First-principles data

* rubidium tetrafluoroberyllate [Pnma, #62]: r2SCAN meta-GGA Frohlich coupling strength for holes 26.3
* CaCoO8S2 [C2/m, #12]: r2SCAN+U shifted to the HSE06 gap absorption threshold for vertical transitions at α = 10 μm⁻¹ 7.05 eV
* LaIr4Sn6 [I-42m]: r2SCAN meta-GGA Vzz at the Ir nucleus -7.00 ×10²¹ V/m², ηQ(Ir) 0.56
* C2FeSc [P4/nmm, #129]: r2SCAN meta-GGA energy of the lowest plasmon mode 14.49 eV, width of the hyperbolic region 0.12 eV
* P63/mmc RhTe(10-11) on Pnma SnS(100): r2SCAN+rVV10 with HSE06 band edges (remark: this method failed a lab check: a barrier's change between two metals on one substrate) electron Schottky barrier 0.45 eV
* Sr2ZnN2 [I4/mmm], Mn on Zn's site, in the growth that favours it most: r2SCAN with HSE06 band edges formation energy (charge +1, Fermi level at VBM) 0.29 eV, formation energy (charge 0, Fermi level at VBM) 0.93 eV
* Co5Ga4Mn [P4/mmm, #123]: r2SCAN with spin–orbit coupling MAE per unit volume -0.14 MJ/m³, magneto-crystalline anisotropy energy E_MCA -0.017 meV per magnetic atom
* Sr(BrO3)2·H2O [C2/c, #15], mobile holes (h⁺): HSE06 with spin–orbit coupling (remark: The holes are so heavy that they may hop rather than move in bands, which the calculation assumes) maximum PF/τ at 300 K 8.9 ×10¹⁰ W/(m K² s), maximum PF/τ at 600 K 10 ×10¹⁰ W/(m K² s), maximum PF/τ at 900 K 10 ×10¹⁰ W/(m K² s)
* black dioptase (CuSiO3) [R-3], neutral Si vacancy, Si-rich: r2SCAN meta-GGA (remark: ends as another defect, in which one Cu atom has moved into the empty site) E_form 12.7 eV
* C8H7CuO2S [Pc, #7]: r2SCAN with spin–orbit coupling intrinsic σ/τ at 600 K 1.6e-05 ×10¹⁸ per Ω m s, intrinsic σ/τ at 900 K 0.0018 ×10¹⁸ per Ω m s
* ClH2LuO2 [P2_1/m, #11], T/K = 300: r2SCAN+rVV10 phonon thermal conductivity in the c direction inside one 100 nm grain 1.7 W/m-K
* BiTi [P6_3/mmc, #194]: r2SCAN with spin–orbit coupling MAE per unit volume 0.13 MJ/m³, magneto-crystalline anisotropy energy E_MCA 0.038 meV per magnetic atom